Computed values

Y5SbTe4 in I4/m, element: Te
functional: r2SCAN+rVV10, harmonic
one-dimensional root-mean-square displacement of tellurium at 298 K from dispersion-corrected r2SCAN: 0.0961 Å